Simulation summary

HSE06 predicts that ZnThN₂ (zinc thorium nitride) (space group P3m1, #156) has a net moment of 0.00 μB/atom.